Task: estimate the LDA result for orthorhombic Mg<sub>2</sub>CdZnS<sub>4</sub> in Amm2, #38.
Answer: formation energy from the elements -1.1 eV/atom

Task: estimate the r2SCAN result for tetragonal Sr<sub>2</sub>PdH<sub>4</sub> in I4/mmm, #139.
Answer: mean atomic volume 15 Å³/atom